the Al0.8125Ga0.1875As0.9375P0.0625/InxAl1−xP (x = 0.5625) heterojunction, (001) orientation, at the in-plane lattice constant of GaAs was studied in HSE06+SOC, where its electron barrier from the first layer into the second equals 0.004 eV, its hole barrier from the first layer into the second equals 0.214 eV, its computed first layer's gap equals 1.984 eV and its computed second layer's gap equals 2.203 eV.
Ca on an AlGaAs2(110) substrate was studied in r²SCAN with HSE06 band edges (remark: this method failed a lab check: a barrier's change between two contacts on one III–V crystal; this method failed a lab check: a barrier's change between two nitrides or other such compounds on Si or Ge), where its electron barrier equals 0.45 eV and its hole barrier equals 1.28 eV.
Rh(111) on MoN-ended MoN(11−20) (δ-MoN structure) was studied in r²SCAN+rVV10, where its work of separation equals 4.02 J/m², its work of adhesion (at most twice the metal's surface energy) equals 4.02 J/m², its contact angle equals 59 degrees and its spacing equals 2.00 Å.
Within r²SCAN+rVV10 with HSE06 band edges, cubic KCl(100) covered by B2 HoRh(110) (remark: this method failed a lab check: a barrier's change between two metals on one substrate; 4f levels left out) is found to have an electron barrier of 1.03 eV and a hole barrier of 5.57 eV.
Ni2Ge on a Cd2SeTe(110) substrate was studied in r²SCAN with HSE06 band edges (remark: this method failed a lab check: a barrier's change between two contacts on one III–V crystal; this method failed a lab check: a barrier's change between two nitrides or other such compounds on Si or Ge), where its electron barrier equals -0.08 eV and its hole barrier equals 1.17 eV.
the a-Hf0.6Y0.4O1.8/Si heterojunction was studied in dielectric-dependent PBE0 (remark: a learned potential made the glass; this method failed its lab check), where its computed insulator gap equals 6.223 eV.
PtSeTe on ZrSSe was studied in r²SCAN+rVV10 with HSE06 band edges (remark: unreliable, as it has next to no gap), where its electron barrier from the lower sheet into the upper equals 0.964 eV.
a-Al2O3 with a RuSn metal gate was studied in r2SCAN (remark: a learned potential made the glass), where its work function of the parted electrode equals 4.410 eV and its unrelaxed work of separation equals 0.255 J/m².
Within r²SCAN+rVV10, tetragonal SrMoO4(001) with a marcasite-type NiSb2(010) overlayer is found to have a shortest distance across of 2.81 Å and an interface dipole of 0.09 eV.
Within r²SCAN+rVV10, rhombohedral InBO3(10-14) with an orthorhombic Fe3Al2Si4(010) overlayer (remark: this method failed a lab check: work of separation) is found to have a work of separation of 1.80 J/m².
Within r²SCAN+rVV10, orthorhombic BaTiO3(100) with a rock-salt NdN(100) overlayer is found to have a work of separation of 1.46 J/m², a shortest distance across of 1.88 Å and an interface dipole of -1.97 eV.
the Si0.5Ge0.5/Si(110) heterojunction with Na incorporated interstitially at the interface (at a coverage of 1.19 × 10¹⁴ atoms cm⁻²) was studied in HSE06 (remark: the alloy is an ordered stand-in), where its segregation energy (from the interior of Si) equals -0.26 eV, its segregation energy (from the interior of Si0.5Ge0.5) equals 0.01 eV and its partition energy (inside Si0.5Ge0.5 less inside Si) equals -0.27 eV.
orthorhombic TaVO5(010) with a cubic NiAl(111) overlayer was studied in r²SCAN+rVV10 (remark: this method failed a lab check: work of separation), where its work of separation equals 1.62 J/m².
Within r²SCAN+rVV10, cubic ZnSe(110) with an orthorhombic BaAu2P4(001) overlayer is found to have a shortest distance across of 2.26 Å.
Within r²SCAN+rVV10, tetragonal ZrO2(100) with a hexagonal NiAs(10-10) overlayer is found to have a shortest distance across of 1.89 Å and an interface dipole of 2.22 eV.
Rh(111) on BN(110) (zinc blende structure) was studied in r²SCAN+rVV10 with HSE06 band edges, where its electron barrier equals 3.28 eV.